First-principles data

According to HSE06+D3(BJ), Mo₃Se₅Te (#8) (remark: doubtful: it includes the strain energy of another functional's geometry) has a formation energy per atom of -0.65 eV per atom.